Computed values

[r²SCAN+rVV10] hexagonal HfGaSe3 (No. 194): E_f(V_Se) at the surface = 4.08 eV
[r²SCAN+rVV10] monoclinic SnSe5 (No. 12): E_f(V_Se) at the surface = 0.53 eV
[r²SCAN+D4] Sc2Se3 (R-3m), element: Se: E_f(V_Se) at the surface = 4.04 eV
[r²SCAN+rVV10] GaAl5Se6 (C2/m), element: Se: E_f(V_Se) at the surface = 3.52 eV
[r²SCAN+rVV10] 1T-HfSe2 (P-3m1), element: Se: E_f(V_Se) at the surface = 4.07 eV